Calculated properties

tetragonal Ru₅TaTi₄(1 1 0) (P4/mmm, no. 123), 8.7 Å film
functional: DFT-r2SCAN
density of states within about 0.2 eV of the Fermi energy: 0.666 states/eV per atom

monoclinic GaInSrBaO₅ (Cm, no. 8)
functional: DFT-PBEsol
average bond length from Ba to its 9 closest atoms: 2.854 angstrom
average bond length from Sr to its 9 closest atoms: 2.818 angstrom

monoclinic Cu₃PtCo (Cm, no. 8)
functional: DFT-HSE06
density of states within about 0.4 eV of the Fermi energy: 0.259 states/eV per atom
spin polarization near E_F: -7.81 %
largest on-site spin moment: 2.300 Bohr magnetons

tetragonal Al₃PdSr(1 0 0) (I4mm, no. 107), 6.5 Å film
functional: DFT-r2SCAN
WF: 3.46 eV

trigonal Pb₂Sc₆S (P3̄m1, no. 164)
functional: DFT-PBEsol
calculated VBM–CBM gap: 0.00 eV

double perovskite RhZnLa₂O₆(0 1 0), 11.3 Å film
functional: DFT-PBEsol
E_surf: 1.26 J m-2

Ti3MoCo2 (Cmmm)
functional: DFT-r2SCAN
density of states within about 0.4 eV of the Fermi energy: 0.667 states/eV per atom
spin polarization near E_F: 12.01 %
largest on-site spin moment: 1.262 Bohr magnetons

Mg2V2O7 (C2/c)
functional: DFT-HSE06
calculated maximum gap around the Fermi energy: 4.732 eV
calculated E_gap (HOMO-LUMO): 4.732 eV

Au3Sb2, (0001) film, about 8 Å thick, with Ni for the outermost Au
functional: DFT-r2SCAN
density of states within about 0.2 eV of the Fermi energy: 0.719 states/eV per atom

tetragonal MgCaRb₂Sb₂ (P4̄m2, no. 115), v_Sb[0] center, 24-atom cell
functional: mTASK
largest on-site spin moment: 0.060 Bohr magnetons

hexagonal Sn₃Pd₂RhY₃(101̄0) (P6̄2m, no. 189), 13.0 Å film
functional: DFT-PBEsol
WF: 3.32 eV

tetragonal AlAg₈ (I4/mmm, no. 139)
functional: LAK
remark: doubtful: it includes the strain energy of another functional's geometry
formation enthalpy: 0.08 eV/atom

SnRh₂Y₃, thin film exposing the (101) face, about 10 Å thick (on the ordered crystal's own axes), with Pt for the outermost Rh
functional: HSEsol
WF: 3.74 eV

hexagonal SrHOI (P6₃mc, no. 186)
functional: r2SCAN+D4
hole effective mass (harmonic mean over directions): 0.879 m₀

trigonal V₂Mo₂STe₇ (P3m1, no. 156)
functional: PBEsol+DMFT
largest persistent d-electron local moment in the paramagnet: 0.827 Bohr magnetons
highest instantaneous on-site magnetic moment of the d electrons: 2.034 Bohr magnetons

orthorhombic Zr₅Si₃ (Fmmm, no. 69), Mo_Zr center (14-fold site), 1 in 20
functional: DFT-PBEsol
substitutional energy: 0.23 eV